Simulation summary

## MgO (space group Fm-3m)
PBE results
shear modulus (Hill average): 120.0 GPa
Young's modulus (Hill average): 285.1 GPa
elastic constant C11: 275.1 GPa
elastic constant C12: 91.10 GPa
elastic constant C44: 143.3 GPa
measured: shear modulus 130 GPa (periclase, 298 K), Young's modulus 320 GPa (cubic), C11 286 GPa (single crystal, 298 K, adiabatic), C12 93 GPa (periclase, single crystal, 298 K, adiabatic), C44 148 GPa (single crystal, 298 K, adiabatic)

## SnO, sheet, +2.4% biaxial strain in its plane
PBEsol results
computed smallest direct gap: 2.777 eV